According to HSE06, an added S atom (bonded to 1 Al at 2.24 Å and 2 Ga at 2.26 Å; 0.6 Å into the Al0.25Ga0.75N from the interface at the N face (000-1) of Al0.25Ga0.75N) at an N dangling bond (backed by two Ga and one Al) with S in place of the N (charge 0; 0.6 Å into the Al0.25Ga0.75N from the interface at the N face (000-1) of Al0.25Ga0.75N) in a stack of Al2O3 on Al0.25Ga0.75N(0001) (remark: one small model of the interface; the glass has partly ordered) has an intrinsic-atomic-orbital (IAO) charge of S (ground state) of -0.23 e.
According to r2SCAN, the 13 non-hydroxyl O atoms (those within 4 Å of the defect) at interstitial H (charge +1; as a hydroxyl; nearest metals In at 2.6 Å, In at 2.8 Å, In at 2.8 Å, Ga at 3.3 Å and In at 3.6 Å) in amorphous indium gallium oxide with an atomic In:Ga ratio of 2:1 (remark: not checked against measurements; a learned potential made the glass; without the cell's charged background, about 0.2 eV higher per unit of positive charge) has a mean initial-state O 1s binding-energy shift (relative to the same atoms without the defect) of -0.10 eV.